Computed values

When C(O)-Ti(Hf) in ordered Hf0.5Zr0.5O2 (space group Pc) (polar orthorhombic phase, Hf and Zr in alternate (001) planes, charge -1, spin 1/2, on the O site with 2 Hf and 1 Zr at a mean 2.11 Å, about C1 symmetry, nucleus: O with 2 Hf at 2.04 to 2.15 Å and 1 Zr at 2.15 Å, 2.72 Å from the atom with the most spin) is calculated with r2SCAN on HSE06 geometries (remark: this charge is never the stable one), the ¹⁷O quadrupolar coupling constant CQ is 1.49 MHz and the spin-up minus spin-down electron count in the atom's Voronoi cell is 0.043 electrons.

We ran r2SCAN on r2SCAN+rVV10 geometries on a C atom (in C4H12N2Zr; bonded to 3 H and N; one of 4 alike) of the adsorbed product of the step O-H* + O-Zr(NMe2)3* → (O)2Zr(NMe2)2* + HNMe2 (earlier: Zr(NMe2)4 binds at O-H and loses NMe2 as HNMe2) on hydroxyl-covered monoclinic ZrO2(-111) with a bridging OH density of 4.5 × 10¹⁴ cm⁻² (adsorption density 0.75 nm⁻²) (remark: the product may have lower forms) and found that its C Bader charge (ground state) is 0.34 e, its final-state partial charge on C from Bader analysis, including the charge of the core hole is -0.75 e, its increase in the adsorbate's Bader electron population with the core hole (an overestimate of the charge transfer) is 0.16 and its initial-state C 1s CLS range over like atoms (max − min) is 0.31 eV.

When the pre-reactive complex in the gas-phase reaction of HfF4 with (CH3)2NNH2 forming Hf(CH3N(CH3)NH)F3 and HF (multiplicity: singlet) is calculated with ωB97X-D3(BJ), the H-F bond distance (bond that forms during the reaction) is 2.65 Å and the hydrogen-fluorine bond order from Mayer analysis for the bond that the reaction forms is 0.00.

We ran r2SCAN ΔSCF on r2SCAN+rVV10 geometries on an N atom (in C7H11NTi; bonded to 2 C and Ti) of the adsorbed product of the step O-H* + O-Ti(C5H5)(NMe2)2* → (O)2Ti(C5H5)(NMe2)* + HNMe2 (earlier: TiCp(NMe2)3 binds at O-H and loses NMe2 as HNMe2) on surface-hydroxylated anatase TiO2(001) (4.7 OH_t/nm²) (adsorption density 0.78 nm⁻²) (remark: its lab check passed, but had no case like this; the real surface's full reconstruction is left out; the product may have lower forms) and found that its N 1s core ionization energy (relative to the vacuum level of the surface with no adsorbate, calibrated using one experimental peak) is 402.91 eV.

When one impact of a neutral 50 eV Ar atom on Mo(110) surface with θ_O = 0.5 ML in threefold hollow sites and (2×1) order (normal incidence, aimed at a point 0.1 Å from the middle of the widest gap between the top atoms, trajectory passing 1.57 Å from a Mo atom 0.1 Å below the top and 1.60 Å from a Mo atom 0.1 Å below the top, slab at 0 K, at peak force on the projectile) is calculated with DFT-r2SCAN (remark: not checked against measurements; one trajectory, not a mean), the potential energy V (zero for the slab at rest with the projectile far away) is 29.67 eV.

When diffusion of the interstitial C along the coincidence interface of NiAl(110) with Si-terminated 3C-SiC(111) (coincidence-site match of 10:14 surface cells, θ = 10.9°, SiC strain 1.4%, -0.6%) is calculated with DFT-PBEsol (remark: the same calculation in r2SCAN missed its lab check; an idealized interface), the E_seg relative to the same defect in bulk NiAl (negative = bound) is -2.04 eV.

When Ni on In's site at the In core of the 90° Shockley partial in indium phosphide (space group F-43m) (Burgers vector 1/6⟨112⟩, line along ⟨110⟩, glide plane (111), core structure: glide set, with the double-period reconstruction, one defect per 16.7 Å of line) is calculated with DFT-r2SCAN (remark: not checked against measurements), the Fermi level above the bulk VBM at which the defect in the bulk changes between charge states 0 and -1 is 0.40 eV.

We ran PBEsol on r2SCAN geometries on one excess Y atom in amorphous carbon hydrogenated to 36 at.% H (Fermi level at the middle of the band gap) (remark: not checked against measurements; the glass is a bond-switching model; the cell was lower at charge 0, which isn't counted) and found that its energetically favored charge state is 1 e.

When wurtzite GaN with Cr on 8.33% of the cation sites (stress-free, one quasi-random Ga44Cr4N48 cell) is calculated with r2SCAN+rVV10 (remark: the gap is narrow, which makes responses unsure), the effective polar phonon wavenumber perpendicular to c is 546 1/cm and the effective polar phonon frequency (∥ c) is 517 1/cm.

When an N atom (in C8H20N2OTa; bonded to C and Ta) of the adsorbed product of the step O-Ta(NtBu)(NEt2)2* + H2O → O-Ta(NtBu)(NEt2)(OH)* + HNEt2 (earlier: Ta(NtBu)(NEt2)3 binds at O-H and loses NEt2 as HNEt2) on am-Ta2O5 with a surface OH concentration of 4.7 per nm² (adsorption density 0.79 nm⁻²) is calculated with PBEsol ΔSCF on r2SCAN+rVV10 geometries (remark: not checked against measurements; one small patch, and a learned potential made the glass; the surface is metastable, as it has a lower form; the product may have lower forms), the core-level N 1s binding-energy shift (relative to N bonded to C and Ta in gaseous Ta(NtBu)(NEt2)3) is 0.00 eV.

We ran DFT-r2SCAN on an In atom (bonded to 5 O; 3.43 Å from the defect) at an O vacancy with one H 2.3 Å away (charge -1; as H on metal; the missing O was bonded to 1 In and 3 Zn; the metals nearest to the vacant site are In at 1.5 Å, Zn at 1.7 Å, Zn at 1.9 Å, Zn at 2.4 Å and Zn at 3.4 Å) in amorphous ternary oxide containing indium and zinc in a mole ratio of 1 to 1 (remark: not checked against measurements; a learned potential made the glass; it may ionize in a larger cell; metals trap two of the electrons, and in HSE06 such forms are almost never as stable as charge +1; without the cell's charged background, about 0.2 eV higher per unit of positive charge; with the core hole its sign may differ) and found that its initial-state In 1s core-level shift (CLS) from the mean In binding energy in the defect-free film is 0.18 eV and its change in the atom's initial-state In 1s binding energy on introducing the defect is -0.13 eV.

When Ba,Mo-codoped polar orthorhombic ZrO2 (Pca2₁) with 3.12% Ba and 3.12% Mo on the cation sites (fully relaxed at zero stress, one Zr30BaMoO64 special quasirandom structure, uniform switching path that exchanges the polar and spacer layers) is calculated with DFT (LDA) (remark: the same calculation in r2SCAN+rVV10 missed its lab check; real films switch at far lower fields), the Ec (intrinsic, max. path slope, forward) is 8.2 MV/cm and the intrinsic coercive field for backward switching, from the steepest slope of the energy path is 8.6 MV/cm.